Simulation summary

transition-state theory on rev-vdW-DF2//r²SCAN+rVV10 run on a-HfO2 slab with 6.7 surface OH per nm², reaction Hf(NMe2)4 → HfC8H24N4(H)* (in which the surface's O-H bond parts, with what it took from the surface in brackets; Hf(NMe2)4 = tetrakis(dimethylamido)hafnium) at a full inhibitor layer of butyl(dimethylamino)dimethylsilane (bound by SiMe2(nBu)(NMe2) + H* → SiC6H15* + C2H7N; 2.5 per nm²), less one molecule per cell,, 1.19 nm² periodic slab, gas held at 10 Pa (remark: not checked against measurements; one patch of a glass that a learned potential made; the product can fall back, so it assumes a further step that takes 1 s; with estimated vibrations) finished: log10 of the site-normalized net reaction rate in s⁻¹ at 150 °C, with competing channels neglected = -7.0, log10 of the site-normalized net reaction rate in s⁻¹ at 250 °C, with competing channels neglected = -9.6, log10 of the site-normalized net reaction rate in s⁻¹ at 350 °C, with competing channels neglected = -11.4
transition-state theory on rev-vdW-DF2//r²SCAN+rVV10 run on amorphous SiO2 with 4.1 OH per nm², reaction O-H* + Ru(EtCp)2 → O-Ru(EtCp)* + EtCpH (Ru(EtCp)2 = bis(ethylcyclopentadienyl)ruthenium) at a full inhibitor layer of tris(dimethylamino)(methyl)silane (bound by SiMe(NMe2)3 + H* → SiC5H15N2* + C2H7N; 1.4 per nm²), less one molecule per cell,, 1.45 nm² cell, gas at 10 Pa (remark: not checked against measurements; one patch of a glass that a learned potential made; the slab has a lower form; with estimated vibrations) finished: log10 of the site-normalized net reaction rate in s⁻¹ at 250 °C, with competing channels neglected = -12.0, log10 of the site-normalized net reaction rate in s⁻¹ at 350 °C, with competing channels neglected = -9.9